crystal & space group & system & functional & remark & result \\
\hline
TaN (tantalum nitride) & P-6m2 & Sn_i center & optB86b-vdW on r2SCAN geometries & not checked against measurements; it pushes an atom of N off its site & E_sol(Sn) vs. bulk Sn 14.55 eV \\
RuO2 (ruthenium dioxide) & P4_2/mnm & V_Ru–N complex, N coordinated by 1 O, one O_Ru antisite, vacancy formation included, N from NH3 releasing H2, removed Ru referenced to elemental Ru & RPBE on rescaled r2SCAN geometries & not checked against measurements; run without spin, though r2SCAN would give the crystal moments & heat of solution without zero-point correction 4.72 eV; solution energy E_sol with r²SCAN ZPE 4.36 eV \\
Al3Ru2 & I4/mmm & Y_Ru center & optB86b-vdW on r2SCAN geometries & not checked against measurements & dissolution energy of Y with elemental bulk Y and Ru as reference states 2.46 eV \\
an extra La atom in amorphous Mo2C & - & relaxed from the largest voids, mean over sites & RPBE on r2SCAN geometries & not checked against measurements; a learned potential made the glass & incorporation energy with respect to bulk La 1.80 eV \\
TiRu & Pm-3m & Cr_Ru center & RPBE on r2SCAN geometries & not checked against measurements & dissolution energy of Cr with elemental bulk Cr and Ru as reference states 1.17 eV \\
Ta2C (tantalum hemicarbide) & P-3m1 & La_Ta center & optB86b-vdW on r2SCAN geometries & not checked against measurements & dissolution energy of La with elemental bulk La and Ta as reference states 4.38 eV \\
Ti5Si3 & P63/mcm & interstitial V & PBEsol on r2SCAN geometries & not checked against measurements & E_sol(V) vs. bulk V 2.37 eV \\
Ta4N5 & I4/m & interstitial O, most stable site, O next to 3 Ta and 4 N, O taken from H2O with release of H2 & r2SCAN+rVV10 on rescaled r2SCAN geometries & not checked against measurements & heat of solution without zero-point correction 2.97 eV; solution energy E_sol with r²SCAN ZPE 2.78 eV \\
amorphous SiOₓ with x = 1.5 (modelled as Si44O66) & - & one triplet O2 molecule, at one cell's lowest site, centred 2.83 Å from the nearest atom of the undisturbed glass, closest contact O to O 2.88 Å & PBE0-D3(BJ) on r2SCAN+rVV10 geometries & not checked against measurements; the glass is a bond-switching model; the search can miss sites where the gas takes an electron or reacts & incorporation energy relative to the isolated gas species (negative if bound) -0.18 eV \\
ZrB2 & P6/mmm & Bi on Zr's site, rich limits set by the pure elements or spontaneous vacancies, ignoring other compounds & r2SCAN meta-GGA & not checked against measurements; may not be converged with the cell's size & solution energy of Bi under Zr-rich conditions, relative to bulk Bi 8.52 eV; solution energy of Bi under B-rich conditions, relative to bulk Bi 5.32 eV \\
non-crystalline As2Se3 & - & one H2 molecule, most favorable site in one cell, center to nearest glass atom 3.09 Å before insertion, shortest contact after insertion 3.01 Å for H–As & rev-vdW-DF2 on r2SCAN+rVV10 geometries & not checked against measurements; a learned potential made the glass & incorporation energy relative to the isolated gas species (negative if bound) -0.07 eV \\
Ta2N & P-31m & Pt on Ta's site, rich limits set by the pure elements or spontaneous vacancies, ignoring other compounds & RPBE on r2SCAN geometries & not checked against measurements & solution energy of Pt under Ta-rich conditions, relative to bulk Pt 2.25 eV; solution energy of Pt under N-rich conditions, relative to bulk Pt 1.07 eV \\